Simulation summary

Calculations on the reaction SiH2Cl* + H* → SiH2* + HCl(g) (elimination from an adsorbed fragment; the group's Cl leaves with the other site's H) at two neighbouring atoms of a step's edge (Si-SiH2Cl and Si-H) on otherwise H-terminated Si(001)-(2×1) with nonrebonded SB steps (4.73 nm² cell) with rev-vdW-DF2//r2SCAN+rVV10 (remark: not checked against measurements; a lower path may exist) yield a ΔE‡ of 2.64 eV.
With rev-vdW-DF2//r2SCAN+rVV10, we obtain for the etch step (*O)2Si(OH)2 + HF(g) + H2O(g) → (*O)2SiF(OH) + H2O(g) + H2O(g) (HF replacing OH, with H2O as the proton's relay) on SiO2(0001) (α-quartz) with a surface hydroxyl density of 9.7 nm⁻² in the form of geminal silanols (1.44 nm² cell) (remark: r2SCAN+rVV10 missed its lab check on barriers) a ΔE‡ relative to the adsorbed state of 0.80 eV, a ΔE_TS (relative to the separated reactants) of -0.21 eV, a reverse reaction barrier with the products still adsorbed of 0.92 eV and an overall activation barrier including product desorption (maximum energy increase from any state to a subsequent one) of 1.06 eV.